Simulation summary

Task: estimate the r²SCAN with semicore states result for an O atom (bonded to 1 Ga and 2 Zn at 1.86 to 1.93 Å) in amorphous Ga-Zn oxide (Ga:Zn = 1:1) (defect-free, quenched sample 4) (remark: such values missed their lab check; a learned potential made the glass).
Answer: ¹⁷O QCC (C_Q) 4.80 MHz

Task: estimate the HSE06 on r²SCAN geometries result for an O atom (bonded to 4 In; 2.47 Å from the defect) at interstitial H (charge +1; as a hydroxyl; nearest metals In at 2.4 Å, Zn at 2.5 Å, In at 2.6 Å, In at 2.7 Å and In at 3.0 Å) in amorphous 5:1:6 indium-gallium-zinc oxide (remark: such values missed their lab check; a learned potential made the glass).
Answer: ¹⁷O QCC (C_Q) 2.91 MHz

Q: What does HSE06 on r²SCAN geometries give for an O atom (bonded to 2 In and 1 Zn; to 2 In and 2 Zn without the defect; 2.81 Å from the defect) at interstitial H (charge -1; as a hydroxyl; nearest metals In at 2.4 Å, In at 2.7 Å, In at 2.8 Å, In at 2.8 Å and Zn at 3.2 Å) in amorphous In-Zn oxide (In:Zn = 5:1) (remark: such values missed their lab check; a learned potential made the glass; it may ionize in a larger cell; metals trap two of the electrons, and in HSE06 such forms are almost never as stable as charge +1; includes a lasting rearrangement of the glass)?
A: The ¹⁷O QCC (C_Q) is 3.55 MHz.

Q: What does r²SCAN with semicore states give for an O atom (bonded to 1 In and 2 Ga at 1.84 to 2.22 Å) in amorphous 3:1:1 indium-gallium-zinc oxide (quenched structure 8, no defects) (remark: such values missed their lab check; a learned potential made the glass)?
A: The ¹⁷O QCC (C_Q) is 4.53 MHz.

Task: estimate the HSE06 on r²SCAN geometries result for an O atom (bonded to 4 In; 3.68 Å from the defect) at interstitial H (charge -1; as a hydroxyl; nearest metals In at 2.5 Å, In at 2.6 Å, In at 2.8 Å, In at 2.9 Å and In at 3.3 Å) in amorphous In2O3 (remark: such values missed their lab check; a learned potential made the glass; it may ionize in a larger cell; metals trap two of the electrons, and in HSE06 such forms are almost never as stable as charge +1; the sign means little, as η is near 1).
Answer: ¹⁷O QCC (C_Q) -1.04 MHz

Task: estimate the r2SCAN result for an O atom (bonded to 4 In; 2.76 Å from the defect) at an O vacancy holding one H (charge -1; as H on metal; the missing O was bonded to 4 In; nearest metals In at 1.6 Å, In at 2.0 Å, In at 2.3 Å, In at 2.7 Å and In at 3.8 Å) in amorphous In-Ga-Zn oxide (In:Ga:Zn = 4:1:1) (remark: such values missed their lab check; a learned potential made the glass; it may ionize in a larger cell; metals trap two of the electrons, and in HSE06 such forms are almost never as stable as charge +1).
Answer: ¹⁷O QCC (C_Q) 3.15 MHz and EFG tensor asymmetry 0.58

Task: estimate the HSE06 on r²SCAN geometries result for an O atom (bonded to 4 Zn; 3.52 Å from the defect) at an O vacancy holding one H (charge +1; as H on metal; the missing O was bonded to 1 In and 2 Zn; nearest metals Zn at 1.8 Å, In at 2.0 Å, Zn at 2.6 Å, Zn at 3.4 Å and Zn at 3.4 Å) in amorphous 2:1:3 indium-gallium-zinc oxide (remark: such values missed their lab check; a learned potential made the glass).
Answer: ¹⁷O QCC (C_Q) -2.92 MHz

Task: estimate the HSE06 on r²SCAN geometries result for an O atom (bonded to 1 In, 2 Ga and 1 Zn; 2.54 Å from the defect) at interstitial H (charge -1; as H on metal; nearest metals Ga at 1.6 Å, Ga at 1.6 Å, Ga at 2.5 Å, Ga at 3.1 Å and Ga at 3.3 Å) in amorphous 1:4:1 indium-gallium-zinc oxide (remark: such values missed their lab check; a learned potential made the glass; usually not the lowest form at this charge; includes a lasting rearrangement of the glass).
Answer: ¹⁷O QCC (C_Q) -2.75 MHz

Task: estimate the HSE06 on r²SCAN geometries result for an O atom (bonded to 3 In and 1 Ga; 3.99 Å from the defect) at an O vacancy holding two H (charge 0; as two H on metals; the missing O was bonded to 1 In, 1 Ga and 1 Zn; nearest metals Zn at 1.8 Å, Ga at 2.1 Å, In at 2.6 Å, Ga at 3.1 Å and Ga at 3.2 Å) in amorphous In-Ga-Zn oxide (In:Ga:Zn = 1:2:1) (remark: such values missed their lab check; a learned potential made the glass).
Answer: ¹⁷O QCC (C_Q) 3.17 MHz

Q: What does HSE06 on r²SCAN geometries give for an O atom (bonded to 3 In and 1 Ga; 3.99 Å from the defect) at interstitial H (charge +1; as a hydroxyl; nearest metals Ga at 2.5 Å, In at 2.5 Å, Ga at 2.7 Å, In at 2.7 Å and Ga at 3.0 Å) in In-Ga-O in the amorphous phase (In:Ga at. ratio 3:1) (remark: such values missed their lab check; a learned potential made the glass; includes a lasting rearrangement of the glass)?
A: The ¹⁷O QCC (C_Q) is 2.47 MHz.

Q: What does LAK on r²SCAN geometries give for an O atom (bonded to 2 Ga and 1 Zn; 3.86 Å from the defect) at an O vacancy holding two H (charge +2; as one H on metal and a hydroxyl; the missing O was bonded to 2 Ga and 1 Zn; nearest metals Ga at 1.7 Å, Zn at 2.0 Å, Ga at 2.5 Å, Zn at 2.9 Å and Ga at 3.1 Å) in amorphous Ga-Zn oxide (Ga:Zn = 2:1) (remark: such values missed their lab check; a learned potential made the glass; includes a lasting rearrangement of the glass)?
A: The ¹⁷O QCC (C_Q) is 4.92 MHz.

Task: estimate the HSE06 on r²SCAN geometries result for an O atom (bonded to 4 Zn; 3.77 Å from the defect) at an O vacancy (charge 0; the missing O was bonded to 2 Ga and 1 Zn; nearest metals Ga at 1.6 Å, Ga at 1.8 Å, Zn at 2.5 Å, Zn at 3.0 Å and Zn at 3.4 Å) in amorphous Ga-Zn oxide (Ga:Zn = 1:5) (remark: such values missed their lab check; a learned potential made the glass; the sign means little, as η is near 1).
Answer: ¹⁷O QCC (C_Q) 2.76 MHz